Calculated properties

* tetragonal VGeO$_4$ (space group I-4), -1% axial strain in the [001] direction: HSE06 (remark: without LO-TO splitting) ω$_{max}$(Γ) 967 cm^-1
* hexagonal Zn$_3$CuY$_3$Si$_2$ (space group P-62m): PBEsol (remark: without LO-TO splitting) ω$_{max}$(Γ) 327 cm^-1
* C15 V$_2$Hf (space group Fd-3m): PET-OMat-S (machine-learned potential) (remark: without LO-TO splitting) ω$_{max}$(Γ) 255 cm^-1
* hexagonal Cu$_2$Ni$_3$La (space group P6/mmm), -2.4% isotropic strain within the (0001) plane: PET-OMat-S (machine-learned potential) (remark: without LO-TO splitting) ω$_{max}$(Γ) 286 cm^-1
* tetragonal Al$_3$Rh$_2$Ti (space group P4/mmm): PBEsol (remark: without LO-TO splitting) ω$_{max}$(Γ) 397 cm^-1
* tetragonal Sn$_3$NiBa (space group I4mm), +2% equibiaxial strain in (001), other strain components zero: r2SCAN (remark: without LO-TO splitting) ω$_{max}$(Γ) 178 cm^-1
* monoclinic NbScS$_4$ (space group P2/c): SevenNet-l3i5 (machine-learned potential) (remark: without LO-TO splitting) ω$_{max}$(Γ) 377 cm^-1
* Ba4SrTe5 (space group R-3m), +2.4% uniaxial strain along [0001]: PBEsol (remark: without LO-TO splitting) ω$_{max}$(Γ) 145 cm^-1
* W4SeTe7 (space group Cm), +0.8% uniaxial strain along [001]: rVV10 (remark: without LO-TO splitting) ω$_{max}$(Γ) 245 cm^-1
* monoclinic Ga$_4$SrO$_7$ (space group C2/c): PBEsol (remark: without LO-TO splitting) ω$_{max}$(Γ) 800 cm^-1
* rhombohedral ordered In$_{1.5}$Al$_{0.5}$Se$_3$ (space group R3), +1.5% equibiaxial strain in (0001), other strain components zero: SevenNet-0 (machine-learned potential) (remark: without LO-TO splitting) ω$_{max}$(Γ) 222 cm^-1
* CsRb2Br3 (space group P-3m1), on the lattice of CsRb2Cl3: PBEsol (remark: without LO-TO splitting) ω$_{max}$(Γ) 126 cm^-1